Calculated properties

Q: What does SevenNet-0 (machine-learned potential) give for NbRuAl2 [I-4m2]?
A: The elastic tensor component C11 is 162.9 GPa, the elastic tensor component C12 is 203.3 GPa, the elastic tensor component C13 is 158.9 GPa, the elastic tensor component C33 is 239.7 GPa and the elastic tensor component C44 is 28.93 GPa.

Q: What does PBEsol give for ScGaN2 [R-3m] (on the lattice of ScInN2)?
A: The elastic tensor component C11 is 258.7 GPa, the elastic tensor component C12 is 64.05 GPa, the elastic tensor component C13 is 10.06 GPa, the elastic tensor component C33 is 294.6 GPa and the elastic tensor component C44 is 21.55 GPa.

Q: What does PBE give for Al2Sn [Fm-3m] (remark: doubtful: the cell is unstable against strain in DFT)?
A: The elastic tensor component C11 is 31.09 GPa, the elastic tensor component C12 is 50.10 GPa and the elastic tensor component C44 is -8.29 GPa.

Task: estimate the MACE-MPA-0 (machine-learned potential) result for TaNb2 [I4/mmm].
Answer: elastic tensor component C11 228.1 GPa, elastic tensor component C12 136.4 GPa, elastic tensor component C13 136.3 GPa, elastic tensor component C33 236.7 GPa and elastic tensor component C44 -1.00 GPa

Q: What does PET-OMAD-S (machine-learned potential) give for Zn2Pb [Fm-3m]?
A: The elastic tensor component C11 is 45.62 GPa, the elastic tensor component C12 is 51.73 GPa and the elastic tensor component C44 is -6.69 GPa.

Q: What does PBEsol give for calcium carbodiimide [C2/m]?
A: The elastic tensor component C11 is 103.0 GPa, the elastic tensor component C12 is 38.43 GPa, the elastic tensor component C13 is 56.80 GPa, the elastic tensor component C33 is 212.6 GPa and the elastic tensor component C44 is 6.71 GPa.

Q: What does r2SCAN give for WMoSi [R3m] (remark: doubtful: the cell is unstable against strain in DFT)?
A: The elastic tensor component C11 is 218.4 GPa, the elastic tensor component C12 is 335.8 GPa, the elastic tensor component C13 is 184.7 GPa, the elastic tensor component C33 is 374.6 GPa and the elastic tensor component C44 is -11.35 GPa.

Q: What does LDA give for NbRu2Ta [Fm-3m] (remark: doubtful: the cell is unstable against strain in DFT)?
A: The elastic tensor component C11 is 159.6 GPa, the elastic tensor component C12 is 334.0 GPa and the elastic tensor component C44 is 79.72 GPa.